Formula & Case & Functional & Remark & Result \\
\hline
hydroxylated α-Al$_{2}$O$_{3}$(0001) surface with 5.1 terminal and 5.1 bridging OH groups per nm² & O atom (bonded to C, and to Al of the surface) of intact adsorbed acetylacetone (enol), adsorption density 0.73 nm⁻² & r2SCAN on r2SCAN+rVV10 geometries & a bond of the surface opens & ground-state q$_{Bader}$(O) -1.33 e; Bader charge on O in the core-hole state, including the charge of the hole -0.78 e; extra electrons in the adsorbate's Bader volumes with the core hole relative to the ground state (overestimate of charge transfer) 0.13 \\
clean hexagonal La$_{2}$O$_{3}$(0001) & surface O atom (bonded to O and 4 La; 2.3 Å below the adsorbate-free surface's top heavy atom) beside reacted XeF2 (split into Xe (on La) and 2 × F (on La)), adsorption density 0.83 nm⁻² & r2SCAN on r2SCAN+rVV10 geometries & other products may be lower & ground-state q$_{Bader}$(O) -0.75 e \\